Computed values

Compound, Symmetry, Case, Functional, Calculated band gap E_g [eV]
ordered Zr0.5Ti0.5Sn, "Pmn21, orthorhombic", -, r2SCAN+SOC, 0.0
Ge2 Pd6 Si1, "P3, trigonal", +0.8% biaxial strain in the (0001) plane, LDA, 0.0